Simulation summary

## N2H4 on clean hexagonal La2O3(0001), adsorbed as the whole molecule, 0.83 per square nanometre
rev-vdW-DF2//r²SCAN+rVV10 results
E_ad (negative values indicate attraction to the surface): -0.78 eV

## α-cristobalite SiO2(101) with 4.9 single silanols per nm², band of the torsion of OH bonded to Si (mixed with the motion of the slab's own bonds; the highest in wavenumber of 3 such; one mode per cell) at the reacting site after the step Si-O-H* + HfCl4 → Si-O-HfCl3* + HCl (earlier: SiCl4 binds at O-H and loses Cl as HCl, then H2O replaces the grafted group's Cl with OH, releasing HCl (three times)), 1.6 nm² cell
r²SCAN+rVV10 results
remark: such values missed their lab check in r2SCAN+rVV10; the product may have lower forms; less sure, as it couples to atoms that were held
harmonic wavenumber: 776 1/cm

## a-GaZnO (Ga:Zn = 2:1), Ga atom (bonded to 4 O; 3.81 Å from the defect) at an O vacancy holding one H (charge +1; as H on metal; the missing O was bonded to 2 Ga and 1 Zn; nearest metals Ga at 1.7 Å, Zn at 1.8 Å, Ga at 3.0 Å, Zn at 3.3 Å and Ga at 3.5 Å)
LAK on r²SCAN geometries results
remark: such values missed their lab check; a learned potential made the glass
⁷¹Ga QCC (C_Q): -17.1 MHz

## wurtzite GaN, osmium at the gallium position (Os_Ga), charge state +2, total spin 1/2, point group approx. Cs
HSE06 results
integrated spin density summed over all Ga sites: 0.08 electrons
integrated spin density summed over all N sites: 0.29 electrons
integrated spin density summed over all Os sites: 0.63 electrons

## elementary step NH3(ads) + O(ads) → NH2(ads) + OH(ads) on ScSi(010) (Sc/Si termination, axes c < a < b)
harmonic transition-state theory on rev-vdW-DF2 results
remark: this method missed its lab check on barriers; a lower minimum lies just before the saddle
common logarithm of the rate constant of the forward reaction in s⁻¹ per site, at 200 °C and unit coverages: 9.0
common logarithm of the rate constant of the forward reaction in s⁻¹ per site, at 300 °C and unit coverages: 9.5
common logarithm of the rate constant of the forward reaction in s⁻¹ per site, at 400 °C and unit coverages: 9.8

## h-BN (monolayer, free-standing), defect: Co_B
dielectric-dependent range-separated hybrid r²SCAN results
remark: the conduction band edge is a weakly bound state; such values missed their lab check
E_CBM - E(+/0): 6.88 eV
E_CBM - E(0/−): 3.49 eV

## β-Ga2O3 (C2/m), carbon–hydrogen defect pair (C_O–H_i), O sublattice position coordinated by 3 Ga atoms, mean separation 1.91 Å, total spin magnetization 1 μB (charge state +2), 0 μB (charge state +1), metastable state of the +1 defect
DD-r²SCAN results
remark: it has rearranged away from the named sites; one charge is never the lowest (negative U); such barriers missed their lab check, and real ones can be far lower
electron capture barrier E_b (classical, CCD, initial charge state q = +2): 0.09 eV
Marcus electron-capture barrier, q = +2: 0.11 eV

## the reaction CHCHCHCHCCHCH* → CHCHCCHCHCHC* + H* on Rh(100)
optB88-vdW//rev-vdW-DF2 results
remark: not checked against measurements
reaction energy relative to isolated adsorbed species, without coadsorbate interactions: -0.06 eV

## an extra Sn atom in amorphous Ru72B28, relaxed from the largest voids, mean over sites
RPBE on r²SCAN geometries results
remark: not checked against measurements; a learned potential made the glass
solution energy relative to bulk Sn: 0.88 eV

## luzonite Ga3AlAs4 (P-43m), Cd on Ga's site, an ordered alloy
r²SCAN with HSE06 band edges results
remark: this method missed its lab check
highest stable defect charge state: 0.00 e
minimum stable charge q_min: -1 e

## bare GaAs(110) surface with no adsorbates, band of the umbrella of CH3 bonded to N (mixed with the antisymmetric deformation of CH3 bonded to Si; 2 modes per cell) at the reacting site after the step SiMe3(NMe2) → SiMe3* + NMe2*, simulation cell of 1.4 nm²
r²SCAN+rVV10 results
remark: the product may have lower forms
mean harmonic wavenumber weighted by IR intensity: 1430 1/cm
harmonic frequency with H replaced by D: 1072 1/cm

## amorphous In2O3, O atom (bonded to 4 In at 2.07 to 2.30 Å) (the higher in coupling of 2 such), pristine structure from quench run 5
HSE06 on r²SCAN geometries results
remark: such values missed their lab check; a learned potential made the glass
C_Q(¹⁷O): 2.69 MHz

## Al3Hf intermetallic (I4/mmm), isolated [100] wire in vacuum, 0.47 nm in diameter,, D0_22, 4-atom repeat unit (Al3Hf), T = 300 K, axial transport
RPBE on rescaled r²SCAN geometries results
remark: not checked against measurements; functionals differ widely on its moments; another spin state competes
Sharvin conductance at a Fermi-level offset of -0.2 eV: 3.89 G₀
Sharvin conductance at a Fermi-level offset of -0.1 eV: 3.90 G₀
Sharvin conductance at a Fermi-level offset of +0.1 eV: 2.78 G₀
Sharvin conductance at a Fermi-level offset of +0.2 eV: 2.02 G₀

## clean Y2O3(111) surface of the bixbyite phase, ligand transfer O* + CF4 → O-CF3* + F*, which hands F to a top Y atom (originally bonded to 5 O), cell area 1.94 nm²
ωB97M-V//r²SCAN+rVV10 results
remark: not checked against measurements
ΔE_ads before reaction (negative if bound): -0.40 eV

## gaseous SnCl3(NiPr2), name: trichloro(diisopropylamido)tin
binary-encounter-Bethe (BEB) theory on G0W0 levels//ωB97X-D3(BJ) results
remark: this method missed its lab check
maximum total EI cross section: 33.0 Å²

## the reaction Mo(acac)3* → Mo(acac)2* + acac* on Mo(110) precovered with 1.1 acac per nm², 1.75 nm² cell, acac: acetylacetonate
rev-vdW-DF2 results
remark: this method missed its lab check on clean surfaces' barriers; the layer rearranges into a higher form than its reference, and a lower one may exist; the barrier may be far too high, as the path may not begin at the reactant's lowest pose; close to its periodic image, so may depend on the cell's size; the search may have missed a lower arrangement of the layer; no saddle, and the path may rise further
forward barrier on the proposed reaction coordinate, measured from the adsorbed reactant: 0.58 eV